Calculated properties

## (20-1)-oriented Pa$_{3}$Pd$_{7}$P$_{4}$ surface [No. 12]
r²SCAN results
surface energy γ: 1.36 J/m2

## Mg4Al3Cr4AsS16 [P2/m], (10-2) surface
r²SCAN results
surface energy γ: 0.86 J/m2

## Ba2Nb5O9 [P4/mmm], interstitial Br
r²SCAN results
change in total cell magnetisation on addition of one bromine atom: 0.00 Bohr magnetons

## (100)-oriented beta-Pb$_{3}$V$_{2}$O$_{8}$ surface
r²SCAN results
ionization potential (IP): 5.84 eV

## layered LiMoO$_{2}$ [No. 166]
r²SCAN results
elongation of the equilibrium morphology: 1

## MgCdSe2 [P-4m2]
r2SCAN+rVV10 results
density: 4.50 g/cm3
formation energy ΔE$_{cp}$ relative to the most competing phases: 14 meV atom⁻¹
energy of cohesion: 3.22 eV/atom

## Hf2Ta2C3 [R-3m]
r2SCAN, harmonic results
lowest optical phonon frequency ω$_{opt}$(Γ) in r2SCAN (< 0 if imaginary): 84 cm⁻¹
frequency of the top phonon branch at Γ at the r2SCAN level, ignoring LO-TO splitting: 689 cm⁻¹
lowest r2SCAN phonon frequency at zone-boundary points q = G/2 (negative if imaginary): 49 cm⁻¹
most negative vibrational frequency with the r2SCAN meta-GGA (0 if all frequencies are real): 0 cm⁻¹
highest r2SCAN phonon frequency: 702 cm⁻¹
avg. phonon freq. (DFT, r2SCAN): 346 cm⁻¹

## BaCu$_{2}$Te$_{2}$ [No. 62]
r²SCAN results
calculated band-gap energy: 0.81 eV

## LuNiP [No. 194]
r²SCAN results
cell volume per atom: 15.9 Å³ per atom

## (001)-oriented YSb$_{3}$Se$_{6}$ surface [No. 11]
r2SCAN+rVV10 results
surface energy γ: 0.25 J/m2

## Zr$_{8}$O$_{2}$N [No. 164]
r2SCAN+rVV10 results
bulk elastic modulus: 134 GPa

## KInCr2O8 [R-3], (0001) surface
HSE06, as a correction to r2SCAN+rVV10 results
HSE06 depth of the valence band maximum below the vacuum level: 7.88 eV
HSE06 electron affinity: 3.82 eV

## BaGdO$_{3}$ [No. 167]
r2SCAN+rVV10 results
ΔE$_{f}$: -3.01 eV/atom

## Dy2Pd2Si3 [Cmcm]
r²SCAN results
cell volume per atom: 17.9 Å³ per atom

## (0001)-oriented ilmenite-type NaBiO$_{3}$ surface, atoms: as cut
r2SCAN+rVV10 results
semilocal ionization energy: 5.14 eV
semilocal EA: 3.41 eV

## InSiSe3 [P-31m], neutral In vacancy, In-rich
r2SCAN+rVV10 results
energy of formation: 4.32 eV

## Sr15Ni16TaO48 [P1]
r2SCAN+U results
modulus of elasticity in shear: 44 GPa
Young's modulus: 112 GPa

## MoN$_{16}$S$_{15}$F$_{48}$ [No. 8]
HSE06+D3 results
total magnetic moment per atom: 0.00 μ_B/atom

## TiNb$_{12}$Sn$_{3}$ [No. 47]
r²SCAN results
density: 8.54 g/cm3
formation energy ΔE$_{cp}$ relative to the most competing phases: -5 meV atom⁻¹
energy of cohesion: 5.92 eV/atom
DOS at E$_{F}$: 1.10 per eV per atom

## RuIr$_{3}$ [No. 139]
r²SCAN results
density: 20.08 g/cm3
formation energy ΔE$_{cp}$ relative to the most competing phases: 1 meV atom⁻¹
energy of cohesion: 6.93 eV/atom
DOS at E$_{F}$: 0.83 per eV per atom

## La$_{5}$Pb$_{4}$ [No. 62]
r²SCAN results
density: 8.08 g/cm3
formation energy ΔE$_{cp}$ relative to the most competing phases: 2 meV atom⁻¹
energy of cohesion: 4.27 eV/atom
DOS at E$_{F}$: 0.37 per eV per atom

## MoMn$_{8}$Ni$_{9}$Al$_{18}$ [No. 12]
r²SCAN results
density: 5.57 g/cm3
formation energy ΔE$_{cp}$ relative to the most competing phases: 18 meV atom⁻¹
energy of cohesion: 4.32 eV/atom
DOS at E$_{F}$: 0.41 per eV per atom

## Ruddlesden-Popper Sr3Cr2O7 [I4/mmm]
r²SCAN results
ΔE$_{f}$: -2.75 eV/atom

## MnCuAl$_{2}$ [No. 123]
r²SCAN results
ΔE$_{f}$: -0.28 eV/atom

## (100)-oriented Pd$_{2}$Si surface [No. 139]
r²SCAN results
surface energy γ: 1.29 J/m2

## K$_{2}$Cu$_{4}$S$_{3}$ [No. 12]
r²SCAN results
density: 4.21 g/cm3
formation energy ΔE$_{cp}$ relative to the most competing phases: 36 meV atom⁻¹
energy of cohesion: 3.57 eV/atom

## ordered AgGaSe$_{1.5}$S$_{0.5}$ [No. 5], As$_{\mathrm{Se}}$
the study of a defect (r2SCAN, along one configuration coordinate) results
defect electron-phonon coupling strength (Huang-Rhys S): 6.6
width of the acceptor-related luminescence band at room temperature: 0.21 eV

## (10-1)-oriented ordered Mg$_{1.5}$Zn$_{0.5}$Au$_{3}$ surface [No. 11]
r²SCAN results
surface energy γ: 0.90 J/m2

## Mg(SH)Cl [No. 186]
r2SCAN+rVV10 results
total magnetic moment per atom: 0.00 μ_B/atom

## ordered Ba$_{0.875}$Sr$_{0.125}$TiO$_{3}$ [No. 107]
HSE06 with spin-orbit coupling where it matters, at 300 K results
electron density-of-states effective mass (HSE06): 1.17 m_0

## Ac$_{3}$AlSe$_{6}$ [No. 36]
r2SCAN+rVV10 results
bulk elastic modulus: 50 GPa

## Cd2SeS [P3m1], (10-10) surface
band alignment in G0W0 (on r2SCAN's bands) results
ionisation energy of the most stable surface (G₀W₀): 6.94 eV
G0W0 electron affinity: 4.94 eV